According to DFT (PBEsol), orthorhombic CaCd$_{2}$ZnO$_{4}$ in Amm2 has a hole effective mass (harmonic mean over directions) of 0.413 m_0.
At the DFT (PBE) level, NaMgBO3 in C2/c (-1% uniaxial strain along [100]) shows a hole effective mass (harmonic mean over directions) of 1.635 m_0, a strain energy of 0.744 meV/atom and a uniaxial normal stress (compression negative) of -2.026 GPa.
According to mBJ, W4Se7S in Cm has a hole effective mass (harmonic mean over directions) of 0.797 m_0.
At the DFT (PBEsol) level, trigonal LaSc$_{3}$B$_{4}$O$_{12}$ (-3% uniaxial strain along [1-100]) shows a hole effective mass (harmonic mean over directions) of 1.780 m_0, a strain energy of 4.236 meV/atom and a uniaxial normal stress (compression negative) of -4.338 GPa.
According to DFT (PBEsol), tetragonal YScInN$_{3}$ in I4mm has a hole effective mass (harmonic mean over directions) of 0.374 m_0, a Hill shear modulus of 110.8 GPa, an E$_{Hill}$ of 275.3 GPa, an elastic stiffness constant C$_{11}$ of 345.6 GPa and an elastic stiffness constant C$_{12}$ of 75.80 GPa.
According to DFT (r2SCAN), Ge2SSe3 in C2 (remark: doubtful) has a hole effective mass (harmonic mean over directions) of 0.568 m_0.
According to DFT (PBEsol), BaCaTi2O6 in P4/mmm (remark: doubtful) has a hole effective mass (harmonic mean over directions) of 1.142 m_0.
According to DFT (LDA), α-quartz BeF2 in P3121 (remark: doubtful) has a hole effective mass (harmonic mean over directions) of 5.746 m_0.
According to PW91, rhombohedral Pb$_{2}$HfTiO$_{6}$ in R3m has a hole effective mass (harmonic mean over directions) of 0.584 m_0.
At the SCAN level, defect chalcopyrite ZnGa$_{2}$S$_{4}$ in I$\bar{4}$ (+1% biaxial strain in the (001) plane) shows a hole effective mass (harmonic mean over directions) of 0.491 m_0.
According to DFT (r2SCAN), tetragonal Ba$_{2}$PbHfO$_{6}$ in P4/mmm (remark: doubtful) has a hole effective mass (harmonic mean over directions) of 1.240 m_0.
At the DFT (LDA) level, tetragonal ZnGeO$_{2}$ in P4mm (remark: doubtful) shows a hole effective mass (harmonic mean over directions) of 0.878 m_0.